DFT results

compound & space group & case & method & remark & result \\
\hline
tetragonal lanthanum vanadate & I4₁/amd & Al substituting for vanadium, 1 of 8 replaced & r2SCAN meta-GGA & - & net spin moment of the cell 2 μB; largest spin moment on one atom 0.368 μB \\
SrCl₄ (strontium chloride) & P1̄ & Te substituting for Cl (site 3 of 4), 1 of 24 replaced & WC & - & net spin moment of the cell 1 μB; largest spin moment on one atom 0.729 μB \\
MnNiSTe & R3m & neutral Mn-on-Te antisite, supercell of 28 atoms & HSE06 hybrid DFT & doubtful & net spin moment of the cell 30 μB; largest spin moment on one atom 4.530 μB \\
Sc-Rh-Zn compound ScRhZn₄ & F4̄3m & neutral Rh monovacancy, supercell of 24 atoms & DD-r2SCANH & doubtful & net spin moment of the cell 0.250 μB; largest spin moment on one atom 0.051 μB \\
Sr₂HfTiO₆ (strontium hafnium titanium oxide) & C2/m & vanadium substituting for Ti, 1 of 4 replaced & DFT (PBEsol) & - & net spin moment of the cell 1 μB; largest spin moment on one atom 0.751 μB \\
scheelite-type LiBiF₄ & - & S substituting for F, 1 of 16 replaced & r2SCAN+D4 & - & net spin moment of the cell 1 μB; largest spin moment on one atom 0.690 μB \\
BaO & P42/mnm & Y substituting for Ba, 1 in 16 & DFT (PBEsol) & doubtful & net spin moment of the cell 0.250 μB; largest spin moment on one atom 0.006 μB \\
WMo2VTe8 & P-6m2 & neutral V-on-Te antisite (site 1 of 4), 36-atom cell & r2SCAN meta-GGA & - & net spin moment of the cell 3.913 μB; largest spin moment on one atom 1.473 μB \\
YbMnSb₂ (ytterbium manganese antimonide) & P4/nmm & Cd substituting for Sb (8-fold site), 1 of 16 replaced & PBEsol+SOC & doubtful; 4f moments left out & net spin moment of the cell 0.072 μB; largest spin moment on one atom 3.613 μB; largest orbital moment on one atom, in size 0.053 μB \\
CsCoC₄O₄ & I4̄ & N substituting for O, 1 of 16 replaced & r2SCAN meta-GGA & - & net spin moment of the cell 1 μB; largest spin moment on one atom 0.745 μB \\
Sc₃InS₆ (scandium indium sulfide) & R3 & As substituting for S (site 2 of 2), x_As = 16.7% & rev-vdW-DF2 & doubtful: the moment doesn't fit the electron count, so bands are partly filled on this k-mesh & net spin moment of the cell 0.816 μB; largest spin moment on one atom 0.252 μB \\
hexagonal lithium peroxide & P6₃/mmc & Be substituting for Li (site 2 of 2), 1 of 16 replaced & r2SCAN meta-GGA & - & net spin moment of the cell 1 μB; largest spin moment on one atom 0.406 μB \\
ZIS & - & Cd substituting for In (4-fold site) in a sheet, 1 of 8 replaced & DFT (PBEsol) & doubtful: the moment doesn't fit the electron count, so bands are partly filled on this k-mesh & net spin moment of the cell 0.556 μB; largest spin moment on one atom 0.085 μB \\
Ca2FeSbO6 & P21/c & neutral Ca vacancy, 40-atom cell & r2SCAN+rVV10 & not the ground state & net spin moment of the cell 18 μB; largest spin moment on one atom 4.023 μB \\
In2S3 & - & Cl substituting for S (site 3 of 3) in a sheet, 1 in 12 & vdW-DF2 & doubtful & net spin moment of the cell 0.307 μB; largest spin moment on one atom 0.056 μB \\
BTO & Amm2 & Cs substituting for Ba, 1 of 8 replaced & revPBE0 & doubtful & net spin moment of the cell 1 μB \\
Y3SbO7 & Cmcm & Ir substituting for Sb, 1 in 4 & DFT (PBEsol) & - & net spin moment of the cell 2 μB; largest spin moment on one atom 0.954 μB \\
wurtz-stannite Ag₂CdGeS₄ & - & P substituting for S (site 1 of 3), 1 of 16 replaced & r2SCAN+D3(BJ) & - & net spin moment of the cell 1 μB; largest spin moment on one atom 0.305 μB \\
FeTi2O5 & P-1 & F substituting for O (next to 2 Fe and 2 Ti), 1 in 20 & BEEF-vdW & - & net spin moment of the cell 1.001 μB; largest spin moment on one atom 3.568 μB \\
Si2N2O & Cmc21 & H substituting for O, 1 in 12 & DFT-LDA & - & net spin moment of the cell 1 μB; largest spin moment on one atom 0.174 μB \\
Al₂Te₂ClI & Cm & neutral Cl monovacancy, supercell of 36 atoms & DFT-LDA & - & net spin moment of the cell 1 μB; largest spin moment on one atom 0.168 μB \\
UO3 & P212121 & H substituting for O (site 1 of 3), 1 in 24 & GAM & - & net spin moment of the cell 1 μB; largest spin moment on one atom 0.595 μB \\
Pd-Ni compound Pd₇Ni & Fm3̄m & Co substituting for Ni, 1 of 4 replaced & DFT (PBEsol) & doubtful & net spin moment of the cell 11.9 μB \\
cubic Rb₂HgC₄N₄ & - & B substituting for C, 1 of 16 replaced & vdW-DF-cx & - & net spin moment of the cell 1 μB; largest spin moment on one atom 0.484 μB \\
Ga7AlSe7S & P3m1 & Ge substituting for Ga (site 4 of 7), 1 in 21 & rVV10 & doubtful & net spin moment of the cell 0.249 μB; largest spin moment on one atom 0.034 μB \\
tilasite (CaMgAsO₄F) & - & Bi substituting for Ca, 1 of 4 replaced & EV93 & - & net spin moment of the cell 0.999 μB; largest spin moment on one atom 0.492 μB \\
AlSeAt & C2/m & neutral Al-on-Se antisite, supercell of 36 atoms & DFT-LDA & - & net spin moment of the cell 1 μB; largest spin moment on one atom 0.325 μB \\
ScAl₄N₅ (scandium aluminum nitride) & I4̄m2 & neutral Al monovacancy (site 1 of 2), supercell of 50 atoms & optPBE-vdW & - & net spin moment of the cell 3 μB; largest spin moment on one atom 0.490 μB \\
Rb₂CdSbH & P2₁/m & Al substituting for Cd, 1 of 6 replaced & r2SCAN+D3(BJ) & - & net spin moment of the cell 1 μB; largest spin moment on one atom 0.048 μB \\
double perovskite NaLaFeWO₆ & - & Lu substituting for La, 1 of 4 replaced & HSE06 hybrid DFT & - & net spin moment of the cell 16 μB; largest spin moment on one atom 3.579 μB \\
monoclinic CaGe₂O₅ & - & vanadium substituting for Ca, 1 of 4 replaced & DFT-LDA & - & net spin moment of the cell 2.926 μB; largest spin moment on one atom 2.953 μB \\
2H-cuprous aluminate & - & Mn substituting for Al, 1 of 8 replaced & DD-r2SCANH & - & net spin moment of the cell 4 μB; largest spin moment on one atom 3.817 μB \\